Computed values

ωB97M-V/C-PCM//B3LYP-D4 run on NH3-mediated hydrolytic B-O cleavage of BF2-OSi(OH)3 (a cluster representing borosilicate glass) in water, 3 further explicit waters, etchant at 1 mol/L, associative path (remark: this method missed its lab check; rough, as its top isn't a saddle) finished: Gibbs free energy barrier at 25 °C (largest rise from the reactants or any preceding minimum) = 82.0 kJ mol⁻¹, log10 of the pseudo-first-order Eyring rate constant per bond in s⁻¹ at 25 °C and 1 mol/L etchant = -1.6
PBE0-D3(BJ)/SMD//B3LYP-D4 run on aqueous cleavage of the Si-O bond of Si(OH)3-OAs(OH)2 (a cluster model of arsenic-doped oxide) by water (helped by NH3), 3 further explicit waters, etchant at 1 mol/L, associative path (remark: this method missed its lab check) finished: Gibbs free energy barrier at 25 °C (largest rise from the reactants or any preceding minimum) = 52.8 kJ mol⁻¹, log10 of the pseudo-first-order Eyring rate constant per bond in s⁻¹ at 25 °C and 1 mol/L etchant = 3.5
LC-ωPBE-D3(BJ)/SMD//B3LYP-D4 run on SiF3-SiF3 + HF reaction in water (Si–Si cleavage, cluster model of Si), 3 further explicit waters, etchant at 1 mol/L, an alternative to the lowest path found, associative path (remark: this method missed its lab check; rough, as a constrained structure stands in for a saddle) finished: Gibbs free energy barrier at 25 °C (largest rise from the reactants or any preceding minimum) = 92.7 kJ mol⁻¹
ωB97M-V/SMD//B3LYP-D4 run on Si-C oxidation in Si(OH)2F-CH2SiH3 (SiC or SiCO cluster model) by H2O2, aqueous, 3 further explicit waters, etchant at 1 mol/L, multistep oxidation (remark: this method missed its lab check; probably too high, as this functional overestimates saddles with a long O-O bond) finished: Gibbs free energy barrier at 25 °C (largest rise from the reactants or any preceding minimum) = 143.9 kJ mol⁻¹, log10 of the pseudo-first-order Eyring rate constant per bond in s⁻¹ at 25 °C and 1 mol/L etchant = -12.4, log10 of the bimolecular Eyring rate constant per bond (L mol⁻¹ s⁻¹, 25 °C, dilute limit) = -12.4
r²SCAN-D4/SMD//B3LYP-D4 run on aqueous cleavage of the Hf-O bond of Hf(OH)3-OY(OH)2(H2O) (a cluster model of doped or mixed HfO2) by water, 3 further explicit waters, in pure water, hydrolysis (remark: this method missed its lab check; the metal has fewer neighbors than in many solids, so may react far more easily than its film; the metal may hold too few waters; ωB97M-V's barriers on metals are below measured ones; forms with a further bridge, which can be much lower, were left out) finished: Gibbs free energy barrier at 25 °C (largest rise from the reactants or any preceding minimum) = 45.6 kJ mol⁻¹, decadic logarithm of the Eyring–Polanyi rate per bond in s⁻¹ at 25 °C in neat water = 4.8
ωB97M-V/SMD//B3LYP-D4 run on H2O2-mediated oxidation of the Si-Si bond of SiH3-SiH3 (cluster model for Si) in water, 6 further explicit waters, etchant at 1 mol/L, multistep oxidation (remark: this method missed its lab check) finished: Gibbs free energy barrier at 25 °C (largest rise from the reactants or any preceding minimum) = 129.3 kJ mol⁻¹, log10 of the pseudo-first-order Eyring rate constant per bond in s⁻¹ at 25 °C and 1 mol/L etchant = -9.9, log10 of the bimolecular Eyring rate constant per bond (L mol⁻¹ s⁻¹, 25 °C, dilute limit) = -9.9
ωB97M-V/SMD//B3LYP-D4 run on the aqueous oxidation of the Si-Sb bond of Si(OH)3-SbH2 (a cluster model of antimony-doped silicon) by H2O2, 3 further explicit waters, etchant at 1 mol/L, an alternative to the lowest path found, multistep oxidation (remark: this method missed its lab check; rough, as a constrained structure stands in for a saddle; probably too high, as this functional overestimates saddles with a long O-O bond) finished: Gibbs free energy barrier at 25 °C (largest rise from the reactants or any preceding minimum) = 121.6 kJ mol⁻¹
LC-ωPBE-D3(BJ)/SMD//B3LYP-D4 run on hydrolysis of the Hf–O bond in the HfO2 cluster model Hf(OH)3-OHf(OH)3 by H2O in aqueous solution, no further explicit waters, etchant at 1 mol/L, hydrolysis (remark: this method missed its lab check; the metal has fewer neighbors than in many solids, so may react far more easily than its film; the metal may hold too few waters; ωB97M-V's barriers on metals are below measured ones; forms with a further bridge, which can be much lower, were left out) finished: Gibbs free energy barrier at 25 °C (largest rise from the reactants or any preceding minimum) = 50.8 kJ mol⁻¹, decadic logarithm of the Eyring–Polanyi rate per bond in s⁻¹ at 25 °C in neat water = 3.9